Simulation summary

Within PBE+D3(BJ), NiCdO4 (Amm2) is found to have a longest O–neighbour distance in the first coordination sphere of 2.511 Å.

Within PBEsol, orthorhombic NdOBr (Cmme) is found to have a longest O–neighbour distance in the first coordination sphere of 2.311 Å.

Within rev-vdW-DF2, WMoO6 (P21/m) (+2% biaxial strain in the (001) plane) is found to have a longest O–neighbour distance in the first coordination sphere of 2.121 Å and a strain component in the direction normal to (001) of -2.874 %.

monoclinic Ga₃AlO₆ (Cm) (-1.5% uniaxial strain parallel to [001]) was studied in PBE, where its longest O–neighbour distance in the first coordination sphere equals 2.091 Å and its mean transverse normal strain equals 0.455 %.

monoclinic Hf₂ZrTiO₈ (P2) (+1.6% uniaxial strain parallel to [001]) was studied in PBE, where its longest O–neighbour distance in the first coordination sphere equals 2.184 Å and its mean transverse normal strain equals -0.597 %.

orthorhombic MgZnO₂ (Pmc2₁) (+1.6% uniaxial strain parallel to [100]) was studied in PBEsol, where its longest O–neighbour distance in the first coordination sphere equals 1.990 Å and its mean transverse normal strain equals -0.610 %.

orthorhombic ScSn₂BiO₆ (Imm2) ((001)-plane biaxial strain: -3%) was studied in PBE, where its longest O–neighbour distance in the first coordination sphere equals 2.219 Å and its strain component in the direction normal to (001) equals 4.756 %.

Within rVV10, PbSnO2 (Cmc21) (at 3 GPa) is found to have a longest O–neighbour distance in the first coordination sphere of 2.512 Å and a ΔV/V of -6.753 %.

Within PBE+D3(BJ), monoclinic Zn₂SO₄ (P2/c) ((001)-plane biaxial strain: +1.5%) is found to have a longest O–neighbour distance in the first coordination sphere of 1.510 Å and a strain component in the direction normal to (001) of -1.397 %.

monoclinic Mg₂InVO₆ (Cc) ((001)-plane biaxial strain: +3%) was studied in r2SCAN, where its longest O–neighbour distance in the first coordination sphere equals 2.160 Å and its strain component in the direction normal to (001) equals -3.219 %.

Within PBEsol, CdMnGeO4 (Imma) (+2.4% biaxial strain in the (001) plane) is found to have a longest O–neighbour distance in the first coordination sphere of 2.266 Å and a strain component in the direction normal to (001) of -2.601 %.

clinoenstatite-type MgGeO₃ (+3% uniaxial strain parallel to [001]) was studied in PBE, where its longest O–neighbour distance in the first coordination sphere equals 1.848 Å and its mean transverse normal strain equals -0.659 %.